Calculated properties

1. TaNb2Au6Ga3 (Cmmm): TM (remark: doubtful: it includes the strain energy of another functional's geometry) ΔE_mix vs. P4/mmm NbAu2Ga and P4/mmm TaAu2Ga -0.968 meV/atom